First-principles data

- gas-phase ion-pair formation e⁻ + SiMe2(iBu) → SiMe(iBu)⁺ + CH3⁻ + e⁻: PBE0-D3(BJ)//ωB97X-D3(BJ) (remark: not checked against measurements) Eth (thermochemical, 0 K) 10.04 eV
- gas-phase ion-pair formation e⁻ + Mo(EtCp)(CO)2(NO) → Mo(EtCp)(CO)(NO)⁻ + CO⁺ + e⁻: PBE0-D3(BJ)//ωB97X-D3(BJ) (remark: not checked against measurements) Eth (thermochemical, 0 K) 14.81 eV
- dissociative ionization of gas-phase OsF5 by electron impact to give OsF4⁺ + F + 2e⁻: r2SCAN-D4//ωB97X-D3(BJ) (remark: not checked against measurements; a ground state's spin is unsure) Eth (thermochemical, 0 K) 14.25 eV
- gas-phase ion-pair dissociation e⁻ + Co(O)H → CoO⁺ + H⁻ + e⁻: CCSD(T)//ωB97X-D3(BJ) (remark: not checked against measurements; some of this molecule's thresholds have a large triples correction) Eth (thermochemical, 0 K) 10.45 eV
- gas-phase EI fragmentation pathway GaH(OH)2 + e⁻ → Ga(OH)2 + H⁺ + 2e⁻: CCSD(T)//ωB97X-D3(BJ) (remark: not checked against measurements) Eth (thermochemical, 0 K) 17.04 eV
- gas-phase ion-pair dissociation e⁻ + ZrCl3(O2CH) → ZrCl2(O2CH)⁺ + Cl⁻ + e⁻: PBE0-D3(BJ)//ωB97X-D3(BJ) (remark: not checked against measurements) Eth (thermochemical, 0 K) 8.15 eV
- the gas-phase dissociative ionization e⁻ + InH(OMe)2 → In(OMe)2⁺ + H + 2 e⁻: r2SCAN-D4//ωB97X-D3(BJ) (remark: not checked against measurements) Eth (thermochemical, 0 K) 10.19 eV
- gas-phase dissociative ionization e⁻ + Ga(NEt2)2 → Ga(NEt2) + NEt2⁺ (rearranged) + 2 e⁻: PBE0-D3(BJ)//ωB97X-D3(BJ) (remark: not checked against measurements) Eth (thermochemical, 0 K) 6.15 eV
- dissociative (e,2e) ionization of gas-phase ZrF2(OH) to OH⁺ and neutral ZrF2: B2GP-PLYP-D3(BJ)//ωB97X-D3(BJ) (remark: not checked against measurements; a ground state's spin is unsure) Eth (thermochemical, 0 K) 18.72 eV
- reaction Ir(NO)(g) + e⁻ → Ir⁻(g) + NO(g): PBE0-D3(BJ)//ωB97X-D3(BJ) (remark: not checked against measurements; includes a large, rough spin-orbit shift) Eth (thermochemical, 0 K) 1.25 eV
- gas-phase ion-pair formation e⁻ + Zr(NMe2)3 → Zr(NMe2)2⁺ + NMe2⁻ + e⁻: r2SCAN-D4//ωB97X-D3(BJ) (remark: not checked against measurements) Eth (thermochemical, 0 K) 8.73 eV
- gas-phase dissociative ionization e⁻ + PhCOOH → C7H5O (SMILES O=[C]c1ccccc1) + OH⁺ + 2 e⁻, parent molecule: benzoic acid: CCSD(T)//ωB97X-D3(BJ) Eth (thermochemical, 0 K) 17.57 eV
- gas-phase dissociative ionization e⁻ + i-C4H10 → tBu + H⁺ + 2 e⁻, parent molecule: isobutane: B2GP-PLYP-D3(BJ)//ωB97X-D3(BJ) (remark: this method's mean absolute error is over its lab check's limit) Eth (thermochemical, 0 K) 17.55 eV
- reaction Fe(CO)2(g) + e⁻ → Fe(CO)⁻(g) + CO(g): ωB97M-V//ωB97X-D3(BJ) (remark: not checked against measurements; spin-contaminated) Eth (thermochemical, 0 K) 0.48 eV
- gas-phase dissociative electron attachment e⁻ + SiMe2F → SiMeF⁻ + CH3: PBE0-D3(BJ)//ωB97X-D3(BJ) (remark: not checked against measurements) Eth (thermochemical, 0 K) 1.99 eV
- dissociative ionization of gas-phase MnBr(CO)3 by electron impact to give Mn(CO)3⁺ + Br + 2e⁻: ωB97M-V//ωB97X-D3(BJ) (remark: not checked against measurements) Eth (thermochemical, 0 K) 9.78 eV